DFT results

According to N12, Mo2C (Pnnm, no. 58) (remark: doubtful: it includes the strain energy of another functional's geometry) has an E_form of -0.2 eV/atom. Measurements on Mo2C (phase not stated) find a formation enthalpy of -0.159 eV/atom (298 K, combustion calorimetry).
At the optB88-vdW level, AuSn5Sb4 (I4/mmm, no. 139) shows an electronic density of states near the Fermi level (within about 0.2 eV) of 0.544 states/eV per atom.
According to DFT (PBEsol), Cs2O8IBr (I-4m2) has a volume of 21 Å³ per atom.
According to DFT (PBEsol), neutral antisite Li on the Hg sublattice in Li2HgBr4 (I-42m, no. 121) (calculated in a cell of 35 atoms) has a total spin moment per cell of 0.930 μ_B and a largest atomic spin magnetic moment of 0.104 μ_B.
At the TM level, Se substituting for O in SrCu2O2 (I41/amd) (1 in 20) (remark: doubtful: it includes the strain energy of another functional's geometry) shows a substitutional energy of 2.6 eV.
According to hybrid DFT (HSE06), Rb4ZnCdPbSn (Cm, no. 8) has a conduction-band effective mass of 0.48 m_e.
According to DFT (r2SCAN), Se substituting for Te (6-fold site) in Nb3Te4 (P63/m) (1 in 16) has a substitutional energy of -0.8 eV.
According to hybrid DFT (HSE06), PtAu3 (P4/mmm, no. 123) (remark: doubtful: it includes the strain energy of another functional's geometry) has an E_form of 0.0 eV/atom.
According to DFT (r2SCAN), the (11-20) surface of Y4PdCu2Zn (R-3m) (4.9 Å film) has a mean distance to the closest neighbouring atom of 2.761 Å, an extent of the slab's atomic coordinates along the surface normal of 2.596 Å and a minimum interatomic distance of 2.729 Å.
According to BEEF-vdW, a neutral H interstitial in TiGa (P-1, no. 2) (32-atom simulation cell, Ti-rich chemical potentials) (remark: doubtful: it includes the strain energy of another functional's geometry) has a defect formation enthalpy ΔHf of -0.3 eV.
At the DFT (PBEsol) level, a neutral Ga vacancy in PtGaSi (F-43m) (48-atom cell, from the pure elements) (remark: doubtful) shows a defect formation enthalpy ΔHf of 1.5 eV.
At the DFT (r2SCAN) level, the (0001) surface of In2Te (P-3m1, no. 164) (16.6 Å thick film) shows a vacuum work function of 3.6 eV.